First-principles data

formula	symmetry	theory	result
BaAg3Al5	Cmcm	DFT (r2SCAN)	nearest-neighbour Ag–Al distance 2.57 Å; nearest-neighbour Ba–Ag distance 3.55 Å
Li₃RuH₇	P4₂/mnm, No. 136	DFT (r2SCAN)	nearest-neighbour Ru–H distance 1.62 Å; nearest-neighbour Li–H distance 1.88 Å
LiMo₂O₄	C2/c, No. 15	r2SCAN+U	nearest-neighbour Mo–O distance 2.02 Å; nearest-neighbour Li–O distance 2.04 Å
MnTh₂N₄	I4/mmm, No. 139	DFT (r2SCAN)	nearest-neighbour Mn–N distance 1.90 Å; nearest-neighbour Th–N distance 2.37 Å
NbNiGa	F4̄3m, No. 216	DFT (r2SCAN)	nearest-neighbour Nb–Ni distance 2.47 Å; nearest-neighbour Ni–Ga distance 2.47 Å
K₂PuF₇	C2/c, No. 15	DFT (r2SCAN)	nearest-neighbour Pu–F distance 2.13 Å; nearest-neighbour K–F distance 2.65 Å
Ni₁₅PdAl₄	P4/mmm, No. 123	DFT (r2SCAN)	nearest-neighbour Ni–Al distance 2.48 Å; minimum Ni–Ni interatomic distance 2.49 Å; nearest-neighbour Ni–Pd distance 2.51 Å
Cs₂Au₂Hg	C2/c, No. 15	DFT (r2SCAN)	minimum Au–Au interatomic distance 2.87 Å; nearest-neighbour Au–Hg distance 2.97 Å; nearest-neighbour Cs–Au distance 3.53 Å
Cu₃OF₅	Pc, No. 7	DFT (r2SCAN)	nearest-neighbour Cu–O distance 1.83 Å; nearest-neighbour Cu–F distance 1.89 Å
YRuSi	Pnma, No. 62	DFT (r2SCAN)	nearest-neighbour Ru–Si distance 2.44 Å; nearest-neighbour Y–Ru distance 2.93 Å
Rb₂Tl₂Br₅	Ima2, No. 46	r2SCAN+rVV10	nearest-neighbour Tl–Br distance 2.84 Å; nearest-neighbour Rb–Br distance 3.43 Å
CaAgAu₂	Pmmn, No. 59	DFT (r2SCAN)	nearest-neighbour Ag–Au distance 2.93 Å; nearest-neighbour Ca–Au distance 3.02 Å
CrFe₆Al₃	P2₁/m, No. 11	DFT (r2SCAN)	minimum Fe–Fe interatomic distance 2.51 Å; nearest-neighbour Cr–Fe distance 2.52 Å; nearest-neighbour Fe–Al distance 2.54 Å
SrIrGe₂	Cmcm, No. 63	DFT (r2SCAN)	nearest-neighbour Ir–Ge distance 2.42 Å; nearest-neighbour Sr–Ge distance 3.27 Å
CaPt₂Al₂	I4/mmm, No. 139	DFT (r2SCAN)	nearest-neighbour Pt–Al distance 2.51 Å; nearest-neighbour Ca–Pt distance 3.19 Å
Sc₂Fe₂In	C2/m, No. 12	DFT (r2SCAN)	minimum Fe–Fe interatomic distance 2.36 Å; nearest-neighbour Sc–Fe distance 2.70 Å; nearest-neighbour Fe–In distance 2.92 Å
BaSr₄Ca	C2/m, No. 12	DFT (r2SCAN)	minimum Sr–Sr interatomic distance 4.16 Å; nearest-neighbour Sr–Ca distance 4.17 Å; nearest-neighbour Ba–Sr distance 4.25 Å
ScHfIr	Pnma, No. 62	DFT (r2SCAN)	nearest-neighbour Hf–Ir distance 2.62 Å; nearest-neighbour Sc–Ir distance 2.66 Å
LaPd₇O₁₂	Im3̄, No. 204	DFT (r2SCAN)	nearest-neighbour Pd–O distance 2.00 Å; nearest-neighbour La–O distance 2.63 Å
Pd₂Te	I4/mmm, No. 139	DFT (r2SCAN)	nearest-neighbour Pd–Te distance 2.70 Å
Th₂PaPuSe₄	P2/m, No. 10	r2SCAN+rVV10	nearest-neighbour Pu–Se distance 2.90 Å; nearest-neighbour Pa–Se distance 2.91 Å; nearest-neighbour Th–Se distance 2.95 Å
YMg₃Rh	P2₁/m, No. 11	DFT (r2SCAN)	nearest-neighbour Mg–Rh distance 2.70 Å; nearest-neighbour Y–Rh distance 2.76 Å
Ni8Sb	I4/mmm	DFT (r2SCAN)	minimum Ni–Ni interatomic distance 2.41 Å; nearest-neighbour Ni–Sb distance 2.57 Å
Er₅Tl₃	I4/mcm, No. 140	DFT (r2SCAN)	minimum Tl–Tl interatomic distance 3.04 Å; nearest-neighbour Er–Tl distance 3.08 Å
Fe₂Rh₃Zn	P4/mmm, No. 123	DFT (r2SCAN)	nearest-neighbour Fe–Rh distance 2.55 Å; nearest-neighbour Rh–Zn distance 2.61 Å
Ti₃NS₃	P2₁/m, No. 11	DFT (r2SCAN)	nearest-neighbour Ti–N distance 2.09 Å; nearest-neighbour Ti–S distance 2.36 Å
Tl₃Nd₂ErSe₆	C2/m, No. 12	r2SCAN+rVV10	nearest-neighbour Er–Se distance 2.85 Å; nearest-neighbour Nd–Se distance 2.95 Å; nearest-neighbour Tl–Se distance 3.27 Å
Zr₂CoNi	Amm2, No. 38	DFT (r2SCAN)	nearest-neighbour Co–Ni distance 2.65 Å; nearest-neighbour Zr–Co distance 2.67 Å; nearest-neighbour Zr–Ni distance 2.67 Å
Rb₂Cr₃As₃	Amm2, No. 38	DFT (r2SCAN)	nearest-neighbour Cr–As distance 2.50 Å; nearest-neighbour Rb–As distance 3.38 Å
α-Na₂Si₂O₅	-	DFT (r2SCAN)	nearest-neighbour Si–O distance 1.59 Å; nearest-neighbour Na–O distance 2.28 Å
Mg₂Pd₅Si₃	Cmc2₁, No. 36	DFT (r2SCAN)	nearest-neighbour Pd–Si distance 2.37 Å; nearest-neighbour Mg–Si distance 2.67 Å; nearest-neighbour Mg–Pd distance 2.76 Å
Tl₃CrS₃	P2₁/m, No. 11	r2SCAN+rVV10	nearest-neighbour Cr–S distance 2.40 Å; nearest-neighbour Tl–S distance 2.84 Å